DFT results

hydroxylated m-ZrO$_{2}$(-111) surface (4.5 bridging OH/nm²), (cyclopentadienyl)trimethoxohafnium adsorbed, slab cell with a surface area of 1.33 nm²
functional: r2SCAN+rVV10
remark: includes a rearrangement of the surface
d(O_ads–Zr_surf), shortest: 2.21 Å
d(Hf_ads–O_surf), shortest: 2.19 Å
d(O_ads–H_surf), shortest: 1.53 Å
maximum relative elongation of the molecule's Hf–O bonds on adsorption: 9 %
q$_{Bader}$ of the adsorbed molecule: 0.01 e